Simulation summary

With optB86b-vdW, we obtain for a Si-on-Sb substitution (site 2 of 2) in CaSb (space group P-62m, hexagonal) (sublattice concentration 1/18) a calculated gap between filled and empty levels of 0.000 eV. With HISS, we obtain for Ru substituting for Fe in ScFeIn5 (space group Pmmm) (1 in 4) a density of states within about 0.4 eV of the Fermi level of 0.302 states/eV per atom, a spin polarisation near the Fermi level of -9.36 %, a net spin moment of the cell of 3.702 μB and a largest spin moment on one atom of 3.007 μB. Calculations on a neutral Ti-on-Nb antisite in Y2TiNbSi2 (space group P-4m2) (24-atom cell) with r2SCAN meta-GGA yield a largest spin moment on one atom of 0.895 μB. With r²SCAN+rVV10, we obtain for a Sn-on-Co substitution in fluorite-type CoSi2 (space group Fm-3m, cubic) (sublattice concentration 1/8) a density of states within about 0.4 eV of the Fermi level of 0.199 states/eV per atom. Calculations on a neutral W vacancy defect (site 2 of 2) in NbW3S6Se2 (space group P-6m2, hexagonal) (36-atom supercell, elemental reference states) with vdW-DF3-opt1 (remark: doubtful: it includes the strain energy of another functional's geometry) yield a formation energy of 5.67 eV. With AM05, we obtain for TiNb2Mn3 (space group P4/mmm, tetragonal) a calculated band gap of 0.00 eV. With r2SCAN meta-GGA, we obtain for TiNbMoCo (space group F-43m, cubic) (remark: doubtful) a largest spin moment on one atom of 0.965 μB. With r²SCAN+rVV10, we obtain for Y3PdNiCuAl3 (space group P3) a density of states within about 0.4 eV of the Fermi level of 0.645 states/eV per atom. With r2SCAN meta-GGA, we obtain for Mg4IrNiIn2 (space group P-6m2, hexagonal) a density of states within about 0.4 eV of the Fermi level of 0.478 states/eV per atom. Calculations on the (100) surface of Y5AsSb4 (space group I4/mmm) (8.6 Å film) with HSE06 hybrid DFT (remark: doubtful: it includes the strain energy of another functional's geometry) yield a surface energy of 1.11 J/m2. With DFT (PBEsol), we obtain for a C-on-N substitution (site 8 of 8) in ordered Ga0.75Al0.25N (space group P3m1, trigonal) (x_C = 12.5%) (remark: doubtful) a net spin moment of the cell of 0.174 μB and a largest spin moment on one atom of 0.079 μB. Calculations on an inverse trirutile WV2O6(001) slab (film 12.9 angstroms in thickness) with HSE06 hybrid DFT (remark: doubtful) yield an electron affinity of 3.27 eV.